Calculated properties

Experiment gives ZnO (P63mc) a cohesive energy of 3.78 eV per atom (heats of formation). Experiment gives ZnO (wurtzite, P63mc) a density of 5.7 g/cm³ (300 K). Within DFT (r2SCAN), ZnO (P63/mmc) is found to have a density ρ of 6.87 g/cm3, an energy above the convex hull of competing phases of 196 meV atom⁻¹ and an E_coh per atom of 3.60 eV atom⁻¹.
Within DFT (r2SCAN), AlTiTaN4 (Pmma) is found to have a density ρ of 6.80 g/cm3, an energy above the convex hull of competing phases of 101 meV atom⁻¹, an E_coh per atom of 6.47 eV atom⁻¹ and a D(EF) of 0.08 per eV per atom.
Within DFT (r2SCAN), MnSbO4 (I41md) is found to have a density ρ of 6.05 g/cm3, an E_coh per atom of 4.64 eV atom⁻¹ and a D(EF) of 0.122 per eV per atom.
Within r2SCAN+U, Sc3WO6 (Ibca) is found to have a density ρ of 5.71 g/cm3.